Calculations on Ba4Au3Al in Pmm2 with DFT (r2SCAN) yield a B0 of 28 GPa.
With DFT (r2SCAN), we obtain for Ba2MgAg3Al4 in P-4m2 a B0 of 51 GPa.
Calculations on C₂Co₃O₁₀Se₂ in C2/m with r2SCAN+U yield a B0 of 72 GPa.
Calculations on Pd₂Si₂Sm in I4/mmm with DFT (r2SCAN) yield a B0 of 139 GPa.
With DFT (r2SCAN), we obtain for CdF₆Pb in R3̄ a B0 of 18 GPa.
With DFT (r2SCAN), we obtain for Ca3Zn8In in R3m a B0 of 56 GPa.
Calculations on Mg4Pd5Zn in P4/mmm with DFT (r2SCAN) yield a B0 of 113 GPa.
With r2SCAN+rVV10, we obtain for β-gold monoselenide in C2/m a B0 of 33 GPa.